Compound & Symmetry & Case & Method & Remark & Electron affinity χ [eV] \\
\hline
Pb3Sn2S3Se2 & I4mm & (100) facet, 8.4 Å thick film & hybrid DFT (HSE06) & - & 3.37 \\
Rh2O3 & Pbcn & (100) surface, 10.8 Å film & hybrid DFT (HSE06) & - & 3.38 \\
RaSr2F6 & I4/mmm & (100) facet, 4.2 Å thick film & hybrid DFT (HSE06) & - & 0.92 \\
YbH2O2Cl & P2_1/m & (010) facet, 3.5 Å thick film & hybrid DFT (HSE06) & doubtful & 6.97 \\